Calculated properties

LiScTi2O6 [Pmc21], Mg substituting for Li, 1 in 4; HSE06; theoretical widest band gap in the vicinity of the Fermi level: 4.408 eV; theoretical HOMO-LUMO energy gap ΔE_HL: 0.000 eV; net spin magnetic moment per cell: 1 μB; largest on-site spin moment: 0.151 μB
Sr3Ag9Zn2 intermetallic [Immm, #71], Ca(Sr) (16-fold site), x_Ca = 11.1%; HSE06; density of states N(E) averaged over approximately E_F ± 0.4 eV: 0.333 states/eV per atom
BaCaZnBi2 intermetallic [Cmc21, #36], (100) slab, film thickness 4.8 Å; PET-OMat-S (machine-learned potential); surface energy per unit area: 0.49 J/m2
(010)-oriented Al2Ga3N2Sb3 surface [Cm, #8], film thickness 3.8 Å; HSE06; theoretical min. direct gap: 2.253 eV